First-principles data

formula; symmetry; system; method; remark; result
clean NiSi(010) surface (indexed in Pnma with b as the shortest axis); -; "I atom (in HfI2; bonded to Hf, and to Ni of the surface; one of 2 alike) of reacted HfI4 (split into HfI2 (on Ni and Si), I (on Ni) and I (on Si)), at a coverage of 0.89/nm²"; r2SCAN ΔSCF on r2SCAN+rVV10 geometries; "its lab check passed, but had no case like this; the thin slab distorts; the surface is metastable, as it has a lower form; other products may be lower"; core-level I 3d5/2 binding energy (from the Fermi level, calibrated to one measured line) 619.30 eV
gaseous Co(vtms)(CO)(NO); -; name: carbonyl(nitrosyl)(vinyltrimethylsilane)cobalt; binary-encounter-Bethe (BEB) theory on Hartree-Fock orbitals with an ωB97M-V threshold; "not checked against measurements; its ionization threshold is unsure; Hartree-Fock's electronic state differs from DFT's, so it's rougher; spin-contaminated"; "total electron-impact ionization cross section at 8 eV 0.0819 Å²; total electron-impact ionization cross section at 10 eV 0.488 Å²; total electron-impact ionization cross section at 12 eV 1.11 Å²; total electron-impact ionization cross section at 15 eV 2.89 Å²; total electron-impact ionization cross section at 20 eV 7.31 Å²; total electron-impact ionization cross section at 30 eV 14.7 Å²"
aqueous peroxyacetic-acid/HF oxidation of the Si-Ge bond in SiH(GeH3)(OH)-GeH3 (a SiGe cluster model); -; +3 explicit H2O, [preassociated etchant] = 1 M, stepwise oxidation; PBE0-D3(BJ)/SMD//B3LYP-D4; this method missed its lab check; "Gibbs energy of the reactant complex relative to the separated reactants (25 °C) 14.0 kJ/mol; Gibbs energy of the first transition state relative to the separated reactants (Si-O forms and H transfer, 25 °C) 69.6 kJ/mol; Gibbs energy of the intermediate relative to the separated reactants (adduct, 25 °C) 63.0 kJ/mol; Gibbs energy of the second transition state relative to the separated reactants (Ge-O forms, Si-Ge breaks, O-O breaks and 2 H transfers, 25 °C) 68.1 kJ/mol; Gibbs energy of the product complex relative to the separated reactants (25 °C) -425.5 kJ/mol"
ZB indium arsenide; -; Mg in an interstitial position, charge +2, defect conc. 1E20 cm-3, w/o free-carrier scattering; r2SCAN + T-matrix and Boltzmann transport; "this method missed its lab check on dopants that give free carriers; the defect's scattering is probably a little low; the host's gap nearly or wholly closes in this functional"; "reduction of the lattice thermal conductivity at 300 K 30 %; added thermal resistivity at 300 K 18 m K/kW"
cobalt aluminide (CoAl); Pm-3m; Br in an interstitial position, most favorable position, Br surrounded by 4 Co and 2 Al atoms; r²SCAN; "run without spin, though r2SCAN would give the crystal moments; rough, from a coarse k-mesh"; relaxation volume 32.1 Å³
gaseous IrF2; -; name: iridium difluoride; binary-encounter-Bethe (BEB) theory on G0W0 levels//ωB97X-D3(BJ); not checked against measurements; "total electron-impact ionization cross section at 10 eV 0.00871 Å²; total electron-impact ionization cross section at 12 eV 0.302 Å²; total electron-impact ionization cross section at 15 eV 1.08 Å²; total electron-impact ionization cross section at 20 eV 2.76 Å²; total electron-impact ionization cross section at 30 eV 5.25 Å²; total electron-impact ionization cross section at 50 eV 7.49 Å²"
hafnium oxide (HfO2); Pca2_1; pair made of Ta replacing Hf and Si replacing Hf, charge +1, C1 symmetry, local vibrational mode: the 3rd highest of 3; r²SCAN; "its lab check passed, but had no case like this; the structure may be metastable in r2SCAN; may lie within the host's longitudinal optical band"; "harmonic wavenumber 809 cm-1; harmonic wavenumber (³⁰Si in place of ²⁸Si at the defect's Si) 800 cm-1"
a-HfO2/a-In3GaZn2O8 stack; -; "O vacancy with added NH (charge 0; 0.1 Å into the amorphous In3GaZn2O8 from the interface; nearest its centre are H at 0.5 Å, N at 0.5 Å and Zn at 2.0 Å) in a stack"; PBEsol on HSE06 geometries; "atoms' shifts narrowly missed their lab check; one small model of the interface; a lower structure may be missing"; "initial-state O 1s binding-energy shift caused by the defect (one atom 2.9 Å from the defect's centre, the higher in value of 2 sorts there) 0.09 eV; initial-state In 3d binding-energy shift caused by the defect (one atom 3.0 Å from the defect's centre) 0.03 eV; initial-state O 1s binding-energy shift caused by the defect (mean over 2 atoms 3.2 Å from the defect's centre) -0.06 eV; initial-state Zn 2p binding-energy shift caused by the defect (one atom 3.2 Å from the defect's centre) 0.03 eV; initial-state Hf 4f binding-energy shift caused by the defect (one atom 3.3 Å from the defect's centre) 0.00 eV; initial-state Zn 2p binding-energy shift caused by the defect (one atom 3.5 Å from the defect's centre) 0.09 eV"
In-Ga-Zn oxide (amorphous, 1:1:2 metal atomic ratio); -; "O atom (bonded to 1 In, 1 Ga and 2 Zn; 2.81 Å from the defect) at an O vacancy (charge 0; the missing O was bonded to 2 In, 1 Ga and 1 Zn; nearest metals Ga at 1.6 Å, In at 1.9 Å, Zn at 2.3 Å, In at 2.7 Å and Ga at 3.0 Å)"; LAK on r2SCAN geometries; "such values missed their lab check; a learned potential made the glass; includes a lasting rearrangement of the glass"; quadrupole coupling C_Q of ¹⁷O 2.06 MHz
TiC; Fm-3m; N trapped at a vacancy of Ti, N next to 5 Ti, host C displaced off the lattice sites; r²SCAN; "not checked against measurements; the lowest interstitial has a host atom off its site, which may take a high barrier to reach; in the undisturbed crystal it would dissolve less, bind to vacancies much more strongly and perhaps move faster; the lone vacancy reconstructs, with host C displaced off the lattice sites"; "binding energy of interstitial N to the vacancy (positive if they attract, without zero-point energy) 3.42 eV; binding energy of interstitial N to the vacancy (positive if they attract, with zero-point energy) 3.42 eV"
added Sn atom in a-SiCN:H (H content 21 at.%); -; total charge +2, E_F halfway between the band edges, sample mean over cells with the metal at each cell's lowest-energy site; r2SCAN+rVV10 on r2SCAN geometries; "not checked against measurements; the glass is a bond-switching model; the guest binds to a flaw of the glass in some cells; the glass settled further in some cells"; "solution energy (against bulk Sn) 1.71 eV; solution energy (against a free Sn atom) -1.68 eV"
niobium carbide (NbC); Fm-3m; [111] tensile deformation with full transverse and shear relaxation; r²SCAN; -; lowest phonon frequency (over a small supercell's wavevectors without the translations, negative if imaginary, at 10% tensile strain) 1.25 THz
bare AlN(10-10); -; "band of the symmetric N-C stretch of CH3 bonded to N (the lower in wavenumber of 2 such; one mode per cell) at the reacting site after the step Hf(NMe2)4 → Hf(NMe2)3* + NMe2*, 0.9 nm² cell"; HSE06-D3(BJ); the product may have lower forms; mean length of the stretching bonds 1.468 Å
the reaction AlH3(N(CH3)3)* → AlH3* + N(CH3)3* on Al-terminated RuAl(100) precovered with 1.9 dmbd per nm²; -; 1.61 nm² cell, dmbd: 2,3-dimethylbutadiene; optB88-vdW//rev-vdW-DF2; "the same calculation in rev-vdW-DF2 missed its lab check on clean surfaces' barriers; only an estimate, as no saddle converged; the clean surface's cell may differ in width"; energy of the transition state less that on the clean surface, both relative to the gas 0.29 eV
cubic gallium arsenide; -; pair made of a vacant As site and O replacing As, μ_tot(q = +1) = 1 μB, μ_tot(q = 0) = 0 μB, q = +1 in a metastable atomic configuration; HSE; "one charge is never the lowest (negative U); other motions may carry the capture; one vibration describes it poorly; from an extrapolated curve; such barriers missed their lab check, and real ones can be far lower"; Marcus capture barrier (electron capture at charge +1) 0.24 eV
4H-SiC; P63mc; Mg on Si's site next to N on C's site, in its lowest form at each charge; DD-r2SCAN; not checked against measurements; "transition level above valence band (+1/0) 0.44 eV; pressure coefficient of the transition level's height above the valence band (+1/0) 0 meV/GPa; pressure coefficient of the transition level's depth below the conduction band (+1/0) 3 meV/GPa"
reaction Pt(CH3)2(cod)(g) + CH3CH2OH(g) → Pt(s) + cod(g) + CH3CHO(g) + 2 CH4(g); -; cod: 1,5-cyclooctadiene; r2SCAN+rVV10//rev-vdW-DF2; this method missed its lab check, putting depositions too far uphill; "electronic reaction energy -0.80 eV; reaction free energy with each gas at 1 bar (200 °C) -2.37 eV; reaction free energy with each gas at 1 bar (300 °C) -2.67 eV; reaction free energy with each gas at 1 bar (400 °C) -2.96 eV"
decomposition of surface-bound SiHCl3 to surface-bound SiHCl2 and Cl on Si-terminated TaSi2(10-12) bearing an Cl precoverage of 7.9 per nm²; -; 1.53 nm² of surface per periodic cell; harmonic transition-state theory on r2SCAN+rVV10//rev-vdW-DF2; "the same calculation in rev-vdW-DF2 missed its lab check on clean surfaces' barriers; the layer has a lower arrangement that the search missed; the surface itself rearranges; counts from the reactant's rearranged layer; the top may be too high, as its layer is in a higher form than the reactant's; may include a further rebuilding of the surface; may be too fast, as any rise to the separated fragments isn't counted"; log10 of the reaction probability per collision from the gas (300 °C, if the layer doesn't block it) -21.2
wurtzite GaN co-doped with Be (4.17% of cation sites) and Si (4.17% of cation sites); -; cell relaxed to zero stress, single Ga44Be2Si2N48 SQS, all units switched together via the layered hexagonal phase; r2SCAN+rVV10; -; "mean travel of the anions relative to the cations 1.265 Å; effective charge of an anion over its travel -2.97 e"
Si(100)-(2×1), with one Cl on each dimer atom; -; one impact of a neutral 50 eV Xe atom, incident along the normal, on a line that passes 1.91 Å from Si 1.2 Å below the top and 0.14 Å from Si 2.5 Å below the top, slab at 0 K, at the moment of the greatest force on the projectile; r2SCAN molecular dynamics; one trajectory, not a mean; "force on the projectile 23.9 eV/Å; distance from the projectile to the nearest Si atom 1.89 Å; kinetic energy of the projectile 24.90 eV"
β-ZrF4(100) + 1 ZrF4 unit; -; ligand transfer F* + Zn(C2H5)2 → C2H5* + ZnF(C2H5), which hands C2H5 to the added Zr atom (originally bonded to 6 F), simulation cell with a 1.54 nm² cross-section parallel to the surface; transition-state theory on r2SCAN+rVV10; "this method missed its lab check on barriers; a lower path may exist; the products lie above the transition state"; "log10 of the rate constant of crossing the barrier in s⁻¹ (from the adsorbed state, 150 °C) 10.2; log10 of the rate constant of crossing the barrier in s⁻¹ (from the adsorbed state, 250 °C) 10.6; log10 of the rate constant of crossing the barrier in s⁻¹ (from the adsorbed state, 350 °C) 10.9"
bare hexagonal La2O3(0001); -; ordered monolayer of the thiol C10H5F17S (R-SH → RS* + H*, R = 1H,1H,2H,2H-perfluorodecyl, H* on a surface anion), 2.49 molecules per nm², 1 per cell; BEEF-vdW on rev-vdW-DF2 geometries; "not checked against measurements; includes a rearrangement of the surface"; reaction energy per molecule (from the uncoated surface and the gas, negative if favourable) -1.72 eV
In-Ga-Zn oxide (amorphous, 1:2:1 metal atomic ratio); -; "O atom (bonded to 2 In, 1 Ga and 1 Zn; 3.85 Å from the defect) at interstitial H (charge -1; as a hydroxyl; nearest metals Ga at 2.5 Å, Ga at 2.5 Å, Ga at 2.8 Å, In at 2.8 Å and In at 3.0 Å)"; LAK on r2SCAN geometries; "such values missed their lab check; a learned potential made the glass; it may ionize in a larger cell; metals trap two of the electrons, and in HSE06 such forms are almost never as stable as charge +1; includes a lasting rearrangement of the glass"; quadrupole coupling C_Q of ¹⁷O -2.64 MHz
the aqueous cleavage of the Sn-O bond of Sn(OH)3-OGa(OH)2(H2O) (a cluster model of an oxide of In, Ga, Zn or Sn, such as IGZO or ITO) by H2O2 (keeping its O-O bond); -; 3 further explicit waters, etchant at 1 mol/L, a path on which the metal first binds the new group; r2SCAN-D4/SMD//B3LYP-D4; "this method missed its lab check; includes the metal's uptake of water; the metal may hold too few waters; forms with a further bridge, which can be much lower, were left out"; Gibbs energy of the product complex relative to the separated reactants (25 °C) -59.9 kJ/mol